Within r2SCAN+rVV10//rev-vdW-DF2, adsorbed BF + adsorbed H → adsorbed HF + adsorbed B over Mo(111) (remark: the same calculation in rev-vdW-DF2 missed its lab check; only an estimate, as no saddle converged) is found to have an ETS − EIS, with the reactants adsorbed separately as the initial state of 1.62 eV. Within RPBE//rev-vdW-DF2, the reaction Ru(EtCp)(dmpd)* + H* → Ru(dmpd)* + EtCpH* on Ru(0001) precovered with 10.1 H per nm² (1.59 nm² cell, EtCpH: 1-ethylcyclopentadiene, dmpd: 2,4-dimethylpentadienyl) (remark: the search may have missed a lower arrangement of the layer; only an estimate, as no saddle converged) is found to have an ETS − EIS, with the reactants adsorbed separately as the initial state of 2.05 eV.